Formula  Symmetry  Functional  Result
ordered IrSbTe0.5S0.5  P21  r2SCAN+rVV10  D_calc 10.67 g/cm³; energy above the convex hull of competing phases 249 meV/atom; cohesive energy of the solid 4.69 eV/atom; DOS at the Fermi level 0.18 per eV per atom
ordered Hg0.2Zn0.8Te0.2Se0.8  Imm2  r2SCAN+rVV10  D_calc 6.11 g/cm³; energy above the convex hull of competing phases 50 meV/atom; cohesive energy of the solid 2.72 eV/atom
Ta4CN3  P63/mmc  DFT (r2SCAN)  D_calc 14.89 g/cm³; energy above the convex hull of competing phases 50 meV/atom; cohesive energy of the solid 7.87 eV/atom; DOS at the Fermi level 0.21 per eV per atom
Ca3Be4P4F2  I4/mmm  DFT (r2SCAN)  D_calc 2.70 g/cm³; energy above the convex hull of competing phases 32 meV/atom; cohesive energy of the solid 4.44 eV/atom